First-principles data

monoclinic ZrTa5C6 (C2/m, No. 12), dilute Br impurity | r²SCAN | heat of solution of Br on C's site 4.41 eV | heat of solution of Br on C's site at saturation 6.05 eV | change of volume by one atom of Br on C's site 16.1 Å³